DFT results

At the PBEsol on HSE06 geometries level, the complex formed by strontium incorporated on the hafnium sublattice and nitrogen incorporated on the oxygen sublattice (SrHf–NO) in monoclinic hafnium dioxide (charge +2, spin 1/2, on the O site with 3 Hf at a mean 2.08 Å, about C1 symmetry, nucleus: N with 2 O at 1.34 to 1.38 Å, 3 Hf at 2.44 to 2.91 Å and 1 Sr at 2.99 Å, part of the defect and with the most spin) shows a ¹⁴N Fermi contact hyperfine constant of 26.4 MHz, a ¹⁴N anisotropic hyperfine constant b (A∥ = a + 2b) of 37.9 MHz, an e²Qq/h (¹⁴N) of 4.96 MHz and a net spin within the atom's Voronoi cell of 0.613 electrons.

According to rev-vdW-DF2, an ordered monolayer of the phosphonic acid C7H9O3P (R-PO(OH)2 → RPO3H* + ½ H2, R = benzyl) on bare W(110) (4.04 molecules per nm², 2 per cell) has an average number of bonds to the surface of 2.5 per molecule and an average distance from the adsorbate's O to the surface W atoms it is bonded to of 2.22 Å.

According to DD-PBE0 on HSE06 geometries, B on C's site next to interstitial H in 3C-SiC (F-43m) (3C polytype, charge +1, spin 1/2, about C2v symmetry, nucleus: Si with 4 C at 1.88 to 1.90 Å, 4.78 Å from the atom with the most spin, mean of 2 alike) (remark: probably depends on the cell's size) has a net spin within the atom's Voronoi cell of 0.009 electrons.

At the ωB97M-V/SMD//B3LYP-D4 level, the first transition state for aqueous cleavage of the Ta-O bond in TaO(OH)2-OTaO(OH)2, a cluster model of Ta2O5, by H2O2 with its O-O bond intact (3 further explicit waters, etchant at 1 mol/L, a path on which the metal first binds the new group; at this point: Ta-O forms) shows a Wiberg bond index of the Ta–O bond to the leaving group of 0.79.

At the r2SCAN+rVV10 level, the etch step CF4(g) → CF3 (on 1 O and 1 Zr) + F (on 2 Zr) (CF4 breaking its C-F bond) on bare (001) surface of monoclinic ZrO2 (1.07 nm² slab model) (remark: the surface is metastable, as it has a lower form) shows a highest occupied level of the slab relative to the vacuum level before reaction of -7.34 eV, an energy of the lowest unoccupied state of the initial slab, referenced to vacuum of -3.37 eV and a transition-state shift in the cell's outward dipole moment, referenced to the surface before the step of 0.41 e Å.

According to r2SCAN+rVV10, the band of the Sn-O stretch of OH bonded to Sn (the higher in wavenumber of 2 such; one mode per cell) at the reacting site before the step Sn-O-H* + HfCl4 → Sn-O-HfCl3* + HCl (earlier: SnCl4 binds at O-H and loses Cl as HCl, then H2O replaces the grafted group's Cl with OH, releasing HCl (three times)) on α-cristobalite SiO2(101) with a single-silanol density of 4.9 nm⁻² (A_cell = 1.6 nm²) has an average bond length for the stretching mode of 1.960 Å and a Cartesian harmonic force constant k coupling the two atoms along their bond of 18.8 eV/Å².

At the DFT (r2SCAN) level, a Ga atom (bonded to 4 O; 2.73 Å from the defect) at interstitial H (charge -1; as a hydroxyl; nearest metals Ga at 2.3 Å, In at 2.6 Å, In at 2.7 Å, Ga at 2.7 Å and Ga at 2.7 Å) in amorphous In-Ga mixed oxide with a molar In-to-Ga ratio of 1:1 (remark: not checked against measurements; a learned potential made the glass; metals trap two of the electrons, and in HSE06 such forms are almost never as stable as charge +1; includes a lasting rearrangement of the glass; without the cell's charged background, about 0.2 eV higher per unit of positive charge; with the core hole its sign may differ) shows an initial-state chemical shift of the Ga 1s binding energy from its mean in the defect-free film of 0.01 eV and a ΔE_B(Ga 1s, initial state) with respect to the same site in the defect-free cell of 0.17 eV.

At the transition-state theory on r2SCAN+rVV10 with PBEsol's prefactor level, a single tantalum adatom at the B-type step edge, with its triangular microfacet, on ruthenium (0001) (remark: this method missed its lab check on barriers; the program warned about an electronic state; the slab's magnetism may be an artefact; the prefactor is assumed, and may be tenfold off) shows a step-down hop rate per path at 25 °C of 10000 s⁻¹, a step-down hop rate per path at 100 °C of 480000 s⁻¹, a step-down hop rate per path at 250 °C of 3.9e+07 s⁻¹ and a step-down hop rate per path at 400 °C of 4.4e+08 s⁻¹.